Simulation summary

Compound	Case	Theory	Remark	Result
Si(111) surface with each topmost Si atom bonded to one H atom	etch step (*Si)3Si• + NF3(g) → (*Si)3SiF + NF2(g) (the dangling bond taking F from NF3), 1.15 nm² surface cell	r2SCAN+rVV10	-	r(Si–F) (newly formed bond, product) 1.62 angstrom
amorphous SiO2 (4.1 OH/nm²)	etch step (*O)3SiF + HF(g) + H2O(g) → (*O)2SiF2 + *OH + H2O(g) (HF breaking the Si-O back bond, with H2O as the proton's relay), Si site, starting bonds (Å): F 1.59, O 1.60, O 1.62, O 1.63, cell 1.45 nm²	r2SCAN+rVV10	one patch of a glass that a learned potential made; one site of one small amorphous model; the reference surface relaxed to a lower form; the surface is metastable, as it has a lower form	length of the Si–F bond formed in the reaction, in the product geometry 1.57 angstrom; length of the O–H bond formed in the reaction, in the product geometry 0.96 angstrom